Computed values

When K₃CeF₆ in Fm3̄m is calculated with r2SCAN+U, the volumetric mass density is 2.85 g/cm3 and the energy relative to the most stable decomposition products is 151 meV/atom.

When magnesium hexafluorostannate in R3̄ is calculated with GGA-PBE, the volume per atom is 14.9 A^3/atom.

When BaC2O5 in C2/c is calculated with r²SCAN, the net magnetic moment μ is 0.00 μB/atom.

We ran r2SCAN+rVV10 on ZrZn in Pm3̄m and found that its ΔEf is -0.33 eV/atom.